First-principles data

## Sr$_{4}$Bi$_{2}$O (space group I4/mmm), (101) slab, outermost layer half a plane of SrO, subsurface Sr
r2SCAN+rVV10 results
perpendicular relaxation of the outermost strontium atoms away from the slab's central plane: 0.00 Å
perpendicular relaxation of the outermost oxygen atoms away from the slab's central plane: -0.25 Å